Ge3TeSe2 [P3m1] by r2SCAN+rVV10 -> incompressibility 40 GPa
magnesium molybdenum sulfide MgMo3S4 [P-1] by r2SCAN+rVV10 -> ρ 5.22 g cm⁻³, E_compound − E_competing phases -9 meV atom⁻¹, atomization energy per atom 5.01 eV/atom
Mn-Ru compound MnRu3 [P6_3/mmc], (10-13) facet by r²SCAN -> workfunction 4.4 eV
dysprosium chromium sulfide Dy3CrS6 [Pnnm] by PBEsol+DMFT at 600 K with a fixed double counting, paramagnetic (remark: 4f levels left out; 4f moments left out) -> energy gap from paramagnetic DMFT 1.0 eV, largest instantaneous local magnetic moment along one axis from DMFT 3.38 μ_B, largest dynamically screened local magnetic moment along a single axis in the paramagnetic phase (DMFT) 3.17 μ_B
Au-Zn-Al compound Au7ZnAl2 [I4/mmm], (116) facet by r²SCAN -> surface formation energy 0.9 J/m²
tantalum vanadium carbide Ta2V3C4 [C2/m] by r²SCAN -> average volume per atom 11 Å³/atom
Ti15VO24 [P1] by HSE -> largest local moment 2.05 μ_B, magnetization 0.03 T
magnesium nickel hydride Mg2NiH4 [C2/c] by r²SCAN -> ρ 2.78 g cm⁻³, E_compound − E_competing phases -57 meV atom⁻¹, atomization energy per atom 2.78 eV/atom; vs expt.: density = 2.685 g/cm³